DFT results

Ir1 Ni2 Pt1 Si5 in Imm2 by DFT (PBEsol) → heat of formation -0.45 eV atom⁻¹
Ge1 Ni1 Pd1 in P4/nmm by r2SCAN meta-GGA → heat of formation -0.44 eV atom⁻¹
Au2 Co1 Ni3 Sn8 in Pm by r2SCAN+rVV10 (remark: doubtful: it includes the strain energy of another functional's geometry) → heat of formation -0.18 eV atom⁻¹
Mg4ZrScFe2Rh8 in I4/mmm by DFT (PBEsol) → heat of formation -0.51 eV atom⁻¹